Calculated properties

compound, system, functional, remark, result
"Ru(0001), with a quarter layer of O in hcp hollows (2×2)", "surface Ru atom (bonded to H, O and 9 Ru, and to Si of the adsorbate; 1.0 Å below the adsorbate-free surface's top heavy atom; one of 2 alike) beside reacted SiH4 (split into SiH2 (on Ru) and 2 × H (on Ru)), coverage 0.99 per nm²", r2SCAN+rVV10, other products may be lower, Ru–H bond length 1.79 angstrom; Ru–O bond length 2.06 angstrom; shortest Ru–Ru bond length 2.67 angstrom; longest Ru–Ru bond length 2.80 angstrom; ruthenium–silicon bond distance to the adsorbate 2.33 angstrom
clean RuAl(110) slab, "surface Ru atom (bonded to H, 6 Al and 4 Ru, and to Si of the adsorbate; 0.2 Å above the adsorbate-free surface's top heavy atom) beside reacted SiH(NMe2)3 (split into C6H18N3Si (on Ru) and H (on Ru)), surface coverage 1.00 nm⁻²", r2SCAN+rVV10, other products may be lower, Ru–H bond length 1.75 angstrom; d_min(Ru–Al) 2.57 angstrom; distance from Ru to its farthest bonded Al neighbor 2.71 angstrom; shortest Ru–Ru bond length 2.95 angstrom; longest Ru–Ru bond length 3.08 angstrom; ruthenium–silicon bond distance to the adsorbate 2.35 angstrom